Calculated properties

With r2SCAN, from the Fermi surface, we obtain for Ge3Ir2 (No. 167) an average unscreened plasma frequency of 3.34 eV.
With r2SCAN+rVV10, from the Fermi surface, we obtain for In4Tl (No. 87) an average unscreened plasma frequency of 8.85 eV.
With r2SCAN, from the Fermi surface, we obtain for K3Nb4O12Sr (No. 229) an average unscreened plasma frequency of 2.94 eV.
Calculations on Sc4ON3 (Cmmm) with r2SCAN, from the Fermi surface yield an average unscreened plasma frequency of 4.81 eV.